{"compound": "Li2H4O2BrI", "space_group": "Pmm2", "system": "uniaxial strain ε = -0.5% along [001]", "method": "DFT-HSE06", "computed smallest valence-to-conduction band gap at the same k-point [eV]": 4.973}
{"compound": "MgAg2SnS4", "space_group": "P-42m", "system": "-3% biaxial strain in the (001) plane", "method": "DFT-HSE06", "computed smallest valence-to-conduction band gap at the same k-point [eV]": 1.706, "E_strained − E_unstrained [meV/atom]": 7.626, "⟨σ∥⟩ (tension positive) [GPa]": -1.726}